{"compound": "Ca2(AsO4)Cl", "space_group": "Pbcm", "method": "r²SCAN shifted to the HSE06 gap", "long-wavelength index of refraction": 1.74, "electronic dielectric constant": 3.03, "real refractive index (589 nm)": 1.76, "long-wavelength birefringence": 0.026, "Δn at 589 nm": 0.028, "Abbe number (νd)": 52}
{"compound": "C7H7BrO2", "space_group": "P21", "method": "r²SCAN+rVV10 shifted to the HSE06 gap", "long-wavelength index of refraction": 1.70, "electronic dielectric constant": 2.88, "real refractive index (589 nm)": 1.72, "long-wavelength birefringence": 0.113, "Δn at 589 nm": 0.123, "Abbe number (νd)": 43}
{"compound": "K2Hg2Te2S", "space_group": "C2/m", "method": "r²SCAN+rVV10 shifted to the HSE06 gap", "long-wavelength index of refraction": 2.75, "electronic dielectric constant": 7.58, "real refractive index (589 nm)": 3.09, "long-wavelength birefringence": 0.422, "Δn at 589 nm": 0.597, "optical absorption edge at 1 μm⁻¹ (direct transitions only) [eV]": 1.53}
{"compound": "Y2ScAlS6", "space_group": "R3", "method": "r²SCAN shifted to the HSE06 gap", "long-wavelength index of refraction": 2.49, "electronic dielectric constant": 6.19, "real refractive index (589 nm)": 2.65, "long-wavelength birefringence": 0.019, "Δn at 589 nm": 0.010, "Abbe number (νd)": 11}
{"compound": "RaC2O4·H2O", "space_group": "C2/m", "method": "r²SCAN shifted to the HSE06 gap", "long-wavelength index of refraction": 1.63, "electronic dielectric constant": 2.67, "real refractive index (589 nm)": 1.65, "long-wavelength birefringence": 0.252, "Δn at 589 nm": 0.268, "Abbe number (νd)": 56}
{"compound": "TlNbWO6", "space_group": "Imma", "method": "r²SCAN shifted to the HSE06 gap", "long-wavelength index of refraction": 2.28, "electronic dielectric constant": 5.20, "real refractive index (589 nm)": 2.39, "long-wavelength birefringence": 0.030, "Δn at 589 nm": 0.032, "Abbe number (νd)": 17}
{"compound": "C20H18Cr", "space_group": "P21/c", "method": "r²SCAN+rVV10 shifted to the HSE06 gap", "long-wavelength index of refraction": 1.88, "electronic dielectric constant": 3.52, "real refractive index (589 nm)": 2.00, "long-wavelength birefringence": 0.317, "Δn at 589 nm": 0.470, "optical absorption edge at 1 μm⁻¹ (direct transitions only) [eV]": 2.30}
{"compound": "ordered BaBr0.5Cl1.5", "space_group": "P-4m2", "method": "r²SCAN+rVV10 shifted to the HSE06 gap", "long-wavelength index of refraction": 1.72, "electronic dielectric constant": 2.96, "real refractive index (589 nm)": 1.74, "long-wavelength birefringence": 0.001, "Δn at 589 nm": 0.001, "Abbe number (νd)": 44}